First-principles data

1. orthorhombic Cs₃Au₂I in Immm: PBEsol lowest optical phonon at the zone centre (negative if imaginary) 25.10 cm⁻¹, mean electronic relative permittivity 3.531, long-wavelength refractive index (mean over directions) 1.879
2. trigonal TiW₂O₈ in P3̄m1: rVV10 lowest optical phonon at the zone centre (negative if imaginary) 13.52 cm⁻¹
3. Heusler TiFe₂Sn in Fm3̄m, strained +1.8% in shear between [001] and [110]: MACE-MPA-0 (machine-learned potential) lowest optical phonon at the zone centre (negative if imaginary) 223.6 cm⁻¹
4. HgS in R3m: PBEsol lowest optical phonon at the zone centre (negative if imaginary) 23.76 cm⁻¹
5. orthorhombic TaIrNi in Imm2: r2SCAN lowest optical phonon at the zone centre (negative if imaginary) 122.9 cm⁻¹
6. trigonal Zn₂Cd₄SeTe₅ in P3m1: HSE06 lowest optical phonon at the zone centre (negative if imaginary) 21.51 cm⁻¹
7. tetragonal LaCo₂In₂B in P4/mmm: PET-OMat-S (machine-learned potential) lowest optical phonon at the zone centre (negative if imaginary) 80.67 cm⁻¹
8. wolframite-type scandium orthotantalate, (010) plane strained biaxially by +0.75%: SevenNet-0 (machine-learned potential) lowest optical phonon at the zone centre (negative if imaginary) 96.95 cm⁻¹